Calculated properties

[PBEsol] ordered Zn0.5Hg0.5S [P3m1] (remark: doubtful: the gap is so narrow that the bands may be inverted): CBM effective mass = 0.06 m_e
[TASK] BaGa2SiN4 [I-42m]: CBM effective mass = 0.21 m_e
[r2SCAN] SrCa2O3 [Immm]: CBM effective mass = 0.41 m_e
[r2SCAN] Hf2N2S [P63/mmc]: CBM effective mass = 0.44 m_e
[HSE06] MgZn3Se4 [Pm]: CBM effective mass = 0.15 m_e
[r2SCAN+rVV10] CaSc2ZrO6 [R-3]: CBM effective mass = 1.58 m_e
[SOGGA11] LiAg2SbS4 [I-4]: CBM effective mass = 0.47 m_e
[PBEsol] B7N2P4As [R3m] (remark: doubtful): CBM effective mass = 0.34 m_e